At the HSE06 level, neutral interstitial Sn (Sn_i) in Au2CuSn3 in P312, trigonal (36-atom cell, chemical potentials of the pure elements) (remark: doubtful: it includes the strain energy of another functional's geometry) shows a formation energy of 1.15 eV.
According to r2SCAN, a (110)-oriented surface of Sc2RuPd in P4/mmm, tetragonal (t_film = 9.1 Å) has an average nearest-neighbour interatomic distance of 2.706 Å, a slab thickness between the outermost nuclei of 6.922 Å and a shortest interatomic distance of 2.618 Å.
According to r2SCAN, a slab model of the (001) surface of MoPt2 (~12 Å thick) has a workfunction of 5.52 eV.
According to HSEsol, SnGeSi2Se8 in C2 has a calculated largest spacing between adjacent energy levels near the Fermi level of 2.596 eV and a calculated E_LUMO − E_HOMO of 2.596 eV.
At the HISS+SOC level, a (110)-oriented surface of beta-RbSiH3 (t_film = 14.0 Å) shows a calculated band gap Eg of 3.33 eV.
According to PBEsol, a Fe atom occupying a Co lattice site (Fe_Co) in CoPt3 in I4/mmm, tetragonal (substitution level 1/8) has a DOS within ~0.4 eV of EF of 1.287 states/eV per atom, an electron spin polarization in an energy window around EF of -26.94 %, a net spin magnetic moment per cell of 22.39 Bohr magnetons and a highest spin magnetic moment among all atomic sites of 3.076 Bohr magnetons.
According to LDA, a (11-20)-oriented surface of CaZrP2 in R3m, rhombohedral (t_film = 3.8 Å) has an E_vac − E_VBM of 4.73 eV.
At the LDA level, an isolated sheet of AgSb2F12 in P-1, triclinic (2-layer slab) shows a DOS within ~0.2 eV of EF of 0.367 states/eV per atom.
At the HSE06+D3 level, an isolated sheet of Hf2PtSe3Te3 in Cm, monoclinic (1-layer slab) (remark: doubtful: the cells may differ in a second way, such as a distortion that only some of them made, so their differences needn't come from the stated change) shows a calculated lowest direct bandgap of 0.929 eV.
At the vdW-DF3-opt1 level, a neutral Ru vacancy (V_Ru) (site 2 of 3) in TiRu3P2 in Pmc2_1, orthorhombic (supercell of 24 atoms) shows a DOS within ~0.4 eV of EF of 0.614 states/eV per atom.
According to PET-OMat-S (machine-learned potential), a Pt atom occupying a Fe lattice site (Pt_Fe) (next to 12 Ni) in MnFe3Ni8 in F222, orthorhombic (substitution level 1/9) has an energy of substitution of -0.14 eV.
At the BEEF-vdW level, Bi substituting for Se in AgInSe2 in R-3m (12.5% Bi) shows a DOS within ~0.4 eV of EF of 0.325 states/eV per atom.